Calculated properties

At the G₀W₀@r2SCAN level, barylite-1O (BaBe2Si2O7) shows a one-shot GW band gap of 9.20 eV. According to r2SCAN+rVV10, Th5PSe4 [I4/mmm] has a cell volume per atom of 25.8 Å^3/atom. According to r²SCAN, the (11-21) surface of TmMgAu [P-62m] (remark: on the TmAu side of (11−21), next to Au, Mg and Tm) has a r²SCAN co-adsorption energy of adjacent H2 fragments of -1.00 eV. According to r2SCAN+rVV10, CrBr2Cl [C2/m] has a cell volume per atom of 25.4 Å^3/atom. According to the study of a defect (r2SCAN+rVV10, against HSE06's band edges), an Ir-for-Pt substitution (Ir(Pt)) in Pt(CH5N)2(C5H6ON3)2·4H2O [P-1] has a formation energy of the dopant with the Fermi level at midgap of 1.47 eV. According to r2SCAN+rVV10, Rb2WSe4 [Pnma] has a magnetic moment per atom of 0.00 μB/atom. At the r2SCAN+rVV10 level, Y2SiTe [I41/amd] shows a mean surface energy of the equilibrium morphology of 0.80 J/m², a Wulff area fraction of the main facet family of 47 %, a flatness of the Wulff construction of 1, an elongation of the equilibrium crystal habit of 1.12, an equilibrium crystal shape (ECS) sphericity Ψ of 0.864 and an energy of formation of a 5 nm nanocrystal of -1.073 eV/atom. According to r²SCAN, the (101) CuGeAsTe surface [Pmn21] has a surface energy of 0.45 J/m². According to HSE06, Bi2Fe4O9 [Pbam] has a calculated band gap of 3.59 eV. Experiment gives it an optical gap of 2.13 eV (mullite-type, powder, direct transition, calcined above 873 K, diffuse reflectance). According to PBEsol, the (114) InGe2Sb surface [I-42d] has a surface energy of 0.56 J/m². At the r²SCAN level, Ba4ZrN4 [P-1] shows a mass density of 5.69 g/cm3, an energy relative to competing phases of 20 meV atom⁻¹ and an E_coh of 4.67 eV/atom. According to the study of a defect (r2SCAN+rVV10, against HSE06's band edges), a Ca-for-Ga substitution (Ca(Ga)) in Ga7Te10 [R32] has a ΔH_f of the defect at E_F = E_VBM + E_g/2 in its most favorable growth limit of 0.89 eV.